crystal	symmetry	system	method	result
tetragonal KRb3Ag4Se4	I4mm, no. 107	under +1.8% shear between [001] and [110]	MACE-MPA-0 (machine-learned potential)	energy relative to the unstrained cell 0.252 meV/atom; shear stress 0.159 GPa
c-Zr3N4	I-43d, no. 220	+2% isotropic strain within the (001) plane	r2SCAN+SOC	energy relative to the unstrained cell 9.483 meV/atom; mean in-plane stress, positive in tension 6.307 GPa
delafossite ScCuO2	R-3m, no. 166	-2.4% uniaxial strain parallel to [1-100]	rVV10	energy relative to the unstrained cell 4.390 meV/atom; uniaxial stress, positive in tension -4.191 GPa
Ni5Al	Cmmm	-4.5% uniaxial strain along [001], other dimensions held	EAM (force field)	energy relative to the unstrained cell 13.21 meV/atom; uniaxial stress, positive in tension -8.936 GPa
rhombohedral In3Al2As3Sb2	R3m, no. 160	+3% (10-10) biaxial strain, out-of-plane dimension fixed	HSE12s+SOC	energy relative to the unstrained cell 20.97 meV/atom; mean in-plane stress, positive in tension 3.670 GPa
tetragonal Rb2ZnGeSe4	I-42m, no. 121	-3% (100) biaxial strain, out-of-plane dimension fixed	PET-MAD-S 1.6 (machine-learned potential)	energy relative to the unstrained cell 12.42 meV/atom; mean in-plane stress, positive in tension -2.488 GPa
monoclinic Ag2Al2SSe3	C2, no. 5	+3.6% uniaxial strain parallel to [100]	DFT-r2SCAN	energy relative to the unstrained cell 4.267 meV/atom; uniaxial stress, positive in tension 1.675 GPa
hexagonal CuF3	P6_322, no. 182	-2% isotropic strain within the (10-10) plane	DFT-r2SCAN	energy relative to the unstrained cell 4.262 meV/atom; mean in-plane stress, positive in tension -3.223 GPa
tetragonal SrCaO2	I4_1/amd, no. 141	-1.5% uniaxial strain parallel to [110]	MACE-MPA-0 (machine-learned potential)	energy relative to the unstrained cell 1.751 meV/atom; uniaxial stress, positive in tension -2.394 GPa
MgZn2O3	I-4m2	-0.75% biaxial strain in the (110) plane	rigid-ion Morse (force field)	energy relative to the unstrained cell 0.317 meV/atom; mean in-plane stress, positive in tension -0.584 GPa
monoclinic ScAg3As2O8	C2/m, no. 12	+3% uniaxial strain parallel to [010]	TM	energy relative to the unstrained cell 3.862 meV/atom; uniaxial stress, positive in tension 3.277 GPa
rhombohedral InS	R-3m, no. 166	-1% isotropic strain within the (0001) plane	rev-vdW-DF2	energy relative to the unstrained cell 1.554 meV/atom; mean in-plane stress, positive in tension -0.889 GPa